Simulation summary

Compound	Case	Method	Remark	Log10 of the binding constant at 25 °C
formation of [Co(HO2)(H2O)5]⁺ from [Co(H2O)6]²⁺ and HO2⁻ with release of H2O in aqueous solution	ligand, in any protonation state: peroxide	PBE0-D3(BJ)/SMD//B3LYP-D4 with 12 explicit outer waters	the same calculation in ωB97M-V/SMD missed its lab check; the method's mean absolute error on like measurements is 2.2 log units	5.9
reaction [Zn(H2O)6]²⁺ + C2H3N3 ⇌ [Zn(C2H3N3)(H2O)5]²⁺ + H2O in aqueous solution	ligand, in any protonation state: 1,2,4-triazole	LC-ωPBE-D3(BJ)/SMD//B3LYP-D4 with no outer waters	the same calculation in ωB97M-V/SMD missed its lab check; the method's mean absolute error on like measurements is 8.8 log units	2.4
stepwise complex formation reaction [AuCl(H2O)3]²⁺ + Cl⁻ ⇌ [AuCl2(H2O)2]⁺ + H2O in aqueous medium	-	LC-ωPBE-D3(BJ)/SMD//B3LYP-D4 with no outer waters	the same calculation in ωB97M-V/SMD missed its lab check; the method's mean absolute error on like measurements is 8.8 log units	25.5
replacement of H2O in [SnCl4(H2O)2] by Cl⁻ to form [SnCl5(H2O)]⁻ in aqueous solution	-	r2SCAN-D4/SMD//B3LYP-D4 with no outer waters	the same calculation in ωB97M-V/SMD missed its lab check; the method's mean absolute error on like measurements is 8.8 log units	10.8
solution equilibrium Cl^- + [CeCl(H2O)7]^3+ <=> [CeCl2(H2O)6]^2+ + H2O with water as the solvent	-	PBE0-D3(BJ)/SMD//B3LYP-D4 with 12 explicit outer waters	the same calculation in ωB97M-V/SMD missed its lab check; the method's mean absolute error on like measurements is 2.2 log units	-0.5
formation of [AlF5(H2O)]²⁻ from [AlF4(H2O)2]⁻ and F⁻ with loss of H2O in aqueous solution	-	r2SCAN-D4/SMD//B3LYP-D4 with 12 explicit outer waters	the same calculation in ωB97M-V/SMD missed its lab check; the method's mean absolute error on like measurements is 1.9 log units	-2.9
the aqueous equilibrium [Ga(H2O)6]³⁺ + C7H6N2 ⇌ [Ga(C7H6N2)(H2O)5]³⁺ + H2O	ligand, in any protonation state: benzimidazole	LC-ωPBE-D3(BJ)/SMD//B3LYP-D4 with no outer waters	the same calculation in ωB97M-V/SMD missed its lab check; the method's mean absolute error on like measurements is 8.8 log units	6.6
aqueous complexation reaction [Ga(NH2OH)(H2O)5]3+ + NH2OH = [Ga(NH2OH)2(H2O)4]3+ + H2O	ligand, in any protonation state: hydroxylamine	DLPNO-CCSD(T)/CBS//B3LYP-D4 plus ωB97M-V/SMD solvation with no outer waters	the same calculation in ωB97M-V/SMD missed its lab check; the method's mean absolute error on like measurements is 9.5 log units	5.5